Q: What does LAK give for KScSn2O6 (Pmm2)?
A: The E_f is -2.32 eV/atom.

Q: What does HSE06@PBE give for AgInI₂ (I4/mcm) (+2% biaxial strain in (110), no Poisson relaxation)?
A: The calculated band gap is 1.48 eV.

Q: What does DFT-PBEsol give for Zn₄S₃O (Cm)?
A: The orientationally averaged effective hole mass (harmonic average) is 0.365 mₑ.

Q: What does DFT (r2SCAN) give for WMo2Al (Ama2) (-2.4% uniaxial strain along [001])?
A: The a is 4.955 angstrom, the b is 7.100 angstrom, the c-axis lattice parameter is 6.860 angstrom, the crystallographic density Dx is 11.08 g/cc, the mean NN distance is 2.534 angstrom and the shortest Al–neighbor distance in the first coordination shell is 2.724 angstrom.

Task: estimate the DFT-PBE result for CrPtO2 (C2/m) (remark: doubtful: it includes the strain energy of another functional's geometry).
Answer: E_f -1.45 eV/atom

Task: estimate the PW91 result for HfTaNi6 (P-6m2) (+2% biaxial strain in the (11-20) plane, other dimensions held).
Answer: density of states within about 0.2 eV of the Fermi energy 0.469 states/eV per atom

Q: What does SevenNet-0 (machine-learned potential) give for Ga₂ScAlO₆ (R3) (R3 atomic arrangement with 12% mixed pairs)?
A: The E_f is -2.55 eV/atom.

Task: estimate the SevenNet-0 (machine-learned potential) result for Ga₄As₃Bi (Pmm2) (+1.5% biaxial strain in (001), no Poisson relaxation).
Answer: elastic strain energy 3.467 meV/atom and half-trace of the in-plane stress tensor (compression negative) 1.391 GPa

Q: What does MS2 give for L11 CoPt (without spin polarization) (remark: doubtful: it includes the strain energy of another functional's geometry)?
A: The relative energy (reference: run with ferromagnetic initial moments) is 514.6 meV per Co atom.

Q: What does DFT-PBE give for Cr₂Ru₂Al₃B₂ (P4/mmm)?
A: The cell volume per atom is 11.7 Å^3/atom.

Task: estimate the DFT-PBE result for Pt₃Cd₃In₂ (Pmm2).
Answer: density of states within about 0.2 eV of the Fermi energy 0.327 states/eV per atom

Q: What does DFT-PBE give for trigonal platinum dibismuthide (P31m) (biaxial ε∥ = +1.2%, (0001) plane) (remark: doubtful)?
A: The elastic strain energy is 2.372 meV/atom.

Task: estimate the HSE06@PBE result for HfSn₂SiO₈ (Cmm2) (-2.25% [010] uniaxial strain, lateral dimensions fixed).
Answer: calculated direct gap Eg,dir 3.928 eV

Task: estimate the DFT (r2SCAN) result for cubic perovskite KPbCl₃.
Answer: crystallographic density Dx 3.253 g/cc, mean NN distance 3.057 angstrom, a 5.646 angstrom and mean distance d_avg of the 2 nearest atoms from the Cl site 2.823 angstrom

Q: What does PW91 give for ordered SrZr₀.₅Hf₀.₅O₃ (P4/mcc) (remark: doubtful: it includes the strain energy of another functional's geometry)?
A: The ΔE relative to the I4/m configuration is 0.148 meV/atom.

Task: estimate the DFT-PBEsol result for LiInHf₂O₆ (Pmm2) (3 GPa).
Answer: cell volume per atom 13.5 Å^3/atom

Task: estimate the hybrid DFT (HSE06) result for HfZr₂WF₁₂ (R3̄m).
Answer: calculated band gap 0.00 eV

Task: estimate the PBE+D3(BJ) result for AlBNAs (P6̄m2) (1.5 GPa) (remark: without LO-TO splitting).
Answer: highest Γ-point phonon frequency 969 cm⁻¹

Q: What does WC give for NiCu5 (C2/m) (+2% biaxial strain in the (001) plane)?
A: The density of states within about 0.2 eV of the Fermi energy is 0.426 states/eV per atom.

Task: estimate the HSE06@PBE result for KGaSnO4 (P63).
Answer: calculated band gap 4.02 eV

Q: What does PET-OMat-S (machine-learned potential) give for Ca2TaSnO6 (P4/mmm) (at 10 GPa)?
A: The cell volume per atom is 12.7 Å^3/atom.

Q: What does DFT (r2SCAN) give for NbRu₂IrO₈ (Imm2) (5 GPa)?
A: The distance from Ir to its farthest first-shell neighbor is 1.987 angstrom and the relative change in volume ΔV/V0 is -1.768 %.

Q: What does DFT (LDA) give for CaPbZr₂O₆ (P4/mmm)?
A: The calculated band gap is 2.92 eV.

Q: What does SevenNet-0 (machine-learned potential) give for Pd₂Fe₃ (I4/mmm)?
A: The incompressibility is 249 GPa.